First-principles data

| compound | case | method | remark | shortest edge of the pseudocubic cell [Å] | middle edge of the pseudocubic cell [Å] | longest edge of the pseudocubic cell [Å] |
|---|---|---|---|---|---|---|
| Hf0.5Zr0.5O2 in the monoclinic P21/c structure, Ca content 3.12% of cation sites, oxygen-vacancy content 1.56% compensating and 3.12% uncompensated, per oxygen site | stress-free, one quasi-random Zr16Hf15CaO61 cell | DFT-LDA | not checked against measurements | 5.071 | 5.154 | 5.235 |